{"formula": "silylated a-SiO2 (OSiMe3: 2.1 nm⁻², OH: 2.1 nm⁻²)", "case": "etch step (*O)3Si(OSi(CH3)3) + HF(g) + H2O(g) → (*O)2SiF(OSi(CH3)3) + *OH + H2O(g) (HF breaking the Si-O back bond, with H2O as the proton's relay), Si site with initial Si-O bond lengths of 1.59, 1.61, 1.65 and 1.65 Å, cleavage of the 1.61 Å bond, 1.45 nm² surface cell", "xc": "r2SCAN+rVV10", "remark": "not checked against measurements; a better way to the gas may need less; one patch of a glass that a learned potential made; one site of one small amorphous model", "desorption energy of the gaseous product [eV]": 0.49}
{"formula": "β-Si3N4(0001) bearing 6.0 NH2 groups and 6.0 NH groups per nm²", "case": "reaction N-H* + Sb(NMe2)3 → N-Sb(NMe2)2* + HNMe2 (first ligand exchange), surface supercell of 1.50 nm²", "xc": "RPBE//r2SCAN+rVV10", "remark": "not checked against measurements; includes a rearrangement after desorption", "desorption energy of the gaseous product [eV]": -1.12}
{"formula": "hydroxylated rutile-phase SnO2(110) bearing 4.7 terminal and 4.7 bridging OH groups per nm²", "case": "reaction O-Ga(NMe2)2* + H2O → O-Ga(NMe2)(OH)* + HNMe2 (co-reactant's ligand exchange; following O-H* + Ga(NMe2)3 → O-Ga(NMe2)2* + HNMe2; the grafted Ga is bonded to one O and one OH of the surface), surface supercell of 1.29 nm²", "xc": "RPBE//r2SCAN+rVV10", "remark": "not checked against measurements; sensitive to the slab's thickness; the reference surface relaxed to a lower form; the starting surface has a lower form; the surface rearranged as it relaxed", "desorption energy of the gaseous product [eV]": 0.90}
{"formula": "hydroxylated monoclinic HfO2(-111) surface with terminal and bridging OH densities of 2.3 and 2.3 nm⁻², respectively", "case": "reaction O-Ta(NMe2)4* + H2O → O-Ta(NMe2)3(OH)* + HNMe2 (co-reactant's ligand exchange; following O-H* + Ta(NMe2)5 → O-Ta(NMe2)4* + HNMe2; the grafted Ta is bonded to one O and one OH of the surface), surface supercell of 1.31 nm²", "xc": "rev-vdW-DF2//r2SCAN+rVV10", "remark": "not checked against measurements; includes a rearrangement after desorption", "desorption energy of the gaseous product [eV]": -1.02}
{"formula": "(110)-oriented InP with a clean surface", "case": "etch step *PH2 + *PH → *P + PH3(g) (PH3 forming from PH2 and a neighbouring PH; once the site has reacted with 3 HBr), cell area 1.47 nm²", "xc": "HSE06-D3(BJ)//r2SCAN+rVV10", "remark": "not checked against measurements; a better way to the gas may need less; other bonds change too; the reference surface relaxed to a lower form", "desorption energy of the gaseous product [eV]": 1.26}